Simulation summary

At the r2SCAN+rVV10 level, a self-trapped electron in V2O3(SeO3)2 (P21/c) shows an energy gain upon self-trapping of 0.43 eV, a level position below the CBM of 1.01 eV, a strain energy of the distorted lattice of 0.58 eV and a hopping barrier of 0.20 eV.
According to r2SCAN+rVV10, a self-trapped electron in SrTe2F10 (C2/c) has an energy gain upon self-trapping of 2.18 eV, a level position below the CBM of 4.89 eV, a strain energy of the distorted lattice of 2.71 eV and a hopping barrier of 1.06 eV.